We ran r2SCAN+rVV10 on bare C54-TiSi2(001) (remark: the thin slab distorts; the surface is metastable, as it has a lower form) and found that its WF is 3.84 eV.
We ran DD-PBE0 on HSE06 geometries on P on Si's site next to interstitial C in 4H-SiC in P63mc (4H polytype, charge 0, spin 1/2, on the hexagonal site of Si, about Cs symmetry, nucleus: P with 4 C at 1.67 to 1.82 Å, part of the defect, 1.67 Å from the atom with the most spin) and found that its net spin within the atom's Voronoi cell is 0.038 electrons.
When the band of the scissor of NH2 bonded to Si (2 modes per cell) at the reacting site after the step N-H* + Si(nPr)Cl3 → N-Si(nPr)Cl2* + HCl on β-Si3N4(0001) with 6.0 NH2 and 6.0 NH per nm² (1.5 nm² cell) is calculated with PBEsol (remark: not checked against measurements; the product may have lower forms; rough, from few k-points), the in-plane IR intensity per cell (x + y) is 8.3 km/mol.
We ran rev-vdW-DF2 on F in place of one Ti atom 4.2 Å below the TiN(100) surface (F relaxes off the site) (remark: this method missed its lab check on pure metals; run without spin, though it may be magnetic) and found that its ΔE for host + HF(g) → host with F replacing one Ti + ½ H$_{2}$(g) + Ti(s) is 6.39 eV.
We ran rev-vdW-DF2 on an adlayer of RhCp on Rh(211) (1.78 nm² cell) (remark: not checked against measurements; lies above a mixture of thinner and denser layers in rev-vdW-DF2) and found that its mean formation energy per adsorbate at 3.9 per nm², against Rh(s), CH$_{4}$(g) and H$_{2}$(g) is 4.72 eV.
When Hf$_{0.5}$Zr$_{0.5}$O$_{2}$ (Pca2₁) ((001) film at -2% biaxial strain, one quasi-random Hf16Zr16O64 cell) is calculated with r2SCAN+rVV10 (remark: not checked against measurements), the calculated bandgap is 4.58 eV.
When oxygen trapped by the ruthenium vacancy in ruthenium monosilicide (RuSi) in Pm-3m (O next to 2 Si and 1 Ru) is calculated with RPBE on rescaled r2SCAN geometries (remark: not checked against measurements), the interstitial O–vacancy binding energy without zero-point correction (positive = attractive) is 2.42 eV and the O–vacancy binding energy (relative to interstitial O, positive for attraction, with r2SCAN ZPE correction) is 2.40 eV.
We ran transition-state theory on rev-vdW-DF2//r2SCAN+rVV10 on tricarbonyl(trimethylenemethane)ruthenium adsorbed on a full inhibitor layer of pyridine (bound by pyridine → pyridine*; 2.5 per nm²) on clean (0001) facet of Ru (1.57 nm² cell) (remark: not checked against measurements; with estimated vibrations) and found that its common logarithm of k$_{des}$ in s⁻¹ for the molecularly adsorbed species leaving intact at 150 °C is 12.4.
When the etch step *Ga + *NH2 + HF(g) → *Ga-F + NH3(g) (HF turning NH2 into NH3) on GaN(0001), with NH2 on three in four of the top Ga atoms and NH3 on the rest (1.05 nm² cell) is calculated with RPBE//r2SCAN+rVV10 (remark: not checked against measurements; a barrierless path may exist; a higher saddle may lie on the way; the polar slab has an unscreened field; the saddle covers only a later part of the step), the E$_{a}$ from the initial state of the path is 1.50 eV and the saddle-point energy relative to the separated reactants is 0.99 eV.
When a Zn atom (bonded to 3 O; to 4 O without the defect; 2.43 Å from the defect) at an O vacancy holding one H (charge +1; as H on metal; the missing O was bonded to 1 Ga and 3 Zn; nearest metals Ga at 1.8 Å, Zn at 1.9 Å, Zn at 2.4 Å, Zn at 3.0 Å and Zn at 3.2 Å) in amorphous Ga-Zn-O with Ga:Zn = 1:2 is calculated with LAK on r2SCAN geometries (remark: such values missed their lab check; a learned potential made the glass), the ⁶⁷Zn NQCC (C_Q) is 52.3 MHz.
When an In atom (bonded to 5 O; to 6 O without the defect; 2.05 Å from the defect) at an O vacancy (charge +2; the missing O was bonded to 2 In and 2 Zn; nearest metals In at 2.0 Å, Zn at 2.2 Å, Zn at 2.3 Å, Ga at 3.4 Å and Ga at 3.8 Å) in amorphous InGaZnO$_{4}$ with a low mass density of 5.24 g cm⁻³ is calculated with r2SCAN (remark: not checked against measurements; a learned potential made the glass; includes a lasting rearrangement of the glass; without the cell's charged background, about 0.2 eV higher per unit of positive charge; with the core hole its sign may differ), the initial-state In 1s binding energy relative to the average for indium in the defect-free film is 0.02 eV and the initial-state chemical shift of the In 1s XPS binding energy from the same atom's defect-free value is 0.60 eV.
We ran r2SCAN+rVV10 on (dimethylamino)trimethylsilane adsorbed on methylated amorphous SiO2 (a model of SiOCH), with 2.8 Si-CH3 and 1.4 OH per nm² (1.45 nm² cell) (remark: not checked against measurements; one patch of a glass that a learned potential made; the slab may have a lower form) and found that its molecular adsorption energy, E(surface + molecule) − E(surface) − E(molecule) is -0.84 eV.
We ran ωB97X-D3(BJ) on gaseous POCl2 (name: dichlorooxophosphorus) and found that its stockholder (Hirshfeld) charge on P is 0.38 e, its stockholder (Hirshfeld) charge on O is -0.32 e, its Hirshfeld atomic charge of each Cl is -0.03 e, its integrated spin density on the P atom (Hirshfeld partitioning) is 0.49, its integrated spin density on the O atom (Hirshfeld partitioning) is 0.22 and its unpaired spin population on each chlorine from Hirshfeld analysis is 0.14.
We ran r2SCAN with semicore states on an O atom (bonded to 1 In and 2 Ga at 1.83 to 2.13 Å) in amorphous In-Ga-O with In:Ga = 1:1 (defect-free, quenched sample 1) (remark: such values missed their lab check; a learned potential made the glass) and found that its ¹⁷O NMR quadrupolar coupling parameter C_Q is 4.39 MHz.
We ran r2SCAN+rVV10 on wurtzite Al$_{0.75}$Sc$_{0.25}$N alloyed with La at 8.33% of the cation sites ((0001) film at +1% biaxial strain, one quasi-random Al32Sc12La4N48 cell) (remark: not checked against measurements) and found that its lattice parameter a is 3.325 angstrom and its c is 5.040 angstrom.
We ran HSE06 on r2SCAN geometries on an O atom (bonded to 2 In and 1 Ga at 1.92 to 2.24 Å) in amorphous In-Ga-O with In:Ga = 3:1 (defect-free, quenched sample 3) (remark: such values missed their lab check; a learned potential made the glass) and found that its ¹⁷O NMR quadrupolar coupling parameter C_Q is 2.90 MHz.
We ran r2SCAN+rVV10 on antipolar orthorhombic (Pbca) ZrO2 with Y on 6.25% of the cation sites and Ta on 6.25% of the cation sites (clamped to the polar phase's (001) plane at +2% biaxial strain, in its own lowest orientation, one quasi-random Zr28Y2Ta2O64 cell) and found that its ECN of O is 3.4 and its average bond length of O is 2.156 angstrom.
We ran B2GP-PLYP-D3(BJ)//ωB97X-D3(BJ) on gaseous ZrCl3I (name: trichloroiodozirconium) and found that its VIE is 10.16 eV.
We ran HSE06 on interstitial Au in hafnium oxide (HfO$_{2}$) in Pca2$_{1}$ (remark: the guest may have taken a host atom's site; this charge state isn't settled) and found that its shortest Au–O bond length, q = -3 is 2.46 angstrom.
When the reaction H2O(g) → OH* + H* (dissociative adsorption) at the two atoms of one dimer (bare Ge and bare Ge) on 2×1-reconstructed Ge(001), otherwise H-terminated (2.56 nm² cell) is calculated with RPBE//r2SCAN+rVV10 (remark: r2SCAN+rVV10 missed its lab check on barriers), the activation energy from the adsorbed state is 0.83 eV, the ΔE$_{TS}$ with reactants at infinite separation as reference is 0.62 eV and the activation energy of the reverse reaction is 1.39 eV.
When a surface Al atom (bonded to 3 O, and to Cl of the adsorbate; 0.5 Å above the adsorbate-free surface's top heavy atom) beside reacted SiCl4 (split into Cl3Si (on Al and O) and Cl (on Al)) on bare α-Al2O3(0001) (coverage 0.73 per nm²) is calculated with HSE06 ΔSCF on r2SCAN+rVV10 geometries (remark: its lab check passed, but had no case like this; other products may be lower), the Al 2p3/2 chemical shift referenced to the substrate's own Al 2p3/2 line is -0.81 eV.
We ran r2SCAN+rVV10 on a surface W atom (bonded to 10 W, and to C of the adsorbate; level with the adsorbate-free surface's top heavy atom; one of 3 alike) beside reacted tricarbonyl(2,3-dimethylbutadiene)ruthenium (split into C8H10O2Ru (on W) and CO (on W)) on uncovered (110) face of tungsten (coverage 0.88 per nm²) (remark: other products may be lower) and found that its length of the shortest tungsten–tungsten bond is 2.65 angstrom, its length of the longest tungsten–tungsten bond is 3.17 angstrom and its tungsten–carbon bond distance to the adsorbate is 2.49 angstrom.
We ran r2SCAN+rVV10 on perovskite-phase SrTiO$_{3}$ ((001) film clamped to the lattice of SrRuO3, space group Cc) (remark: not checked against measurements; its symmetry isn't settled) and found that its energy cost of straining the stress-free cell is 0.6 meV per formula unit, its average biaxial stress (+ tensile, − compressive) is 0.7 GPa and its in-plane biaxial strain (tensile positive) is 0.32 %.
We ran ωB97M-V//ωB97X-D3(BJ) on the gas-phase protolysis AlCl3 + HCOOH → Al(HCOO)Cl2 + HCl and found that its Eckart tunneling coefficient of the highest-lying transition state at 100 °C is 1, its Eckart tunneling coefficient of the highest-lying transition state at 200 °C is 1, its Eckart tunneling coefficient of the highest-lying transition state at 300 °C is 1 and its Eckart tunneling coefficient of the highest-lying transition state at 400 °C is 1.